DFT results

According to PBE, ordered PtCd$_{0.5}$Zn$_{0.5}$ [P4/mmm] (remark: without LO-TO splitting) has a highest phonon wavenumber at q = 0 (without LO–TO splitting) of 200 cm-1.
At the SevenNet-0 (machine-learned potential) level, SnPbHf$_2$O$_6$ [Amm2] (remark: without LO-TO splitting) shows a highest phonon wavenumber at q = 0 (without LO–TO splitting) of 743 cm-1.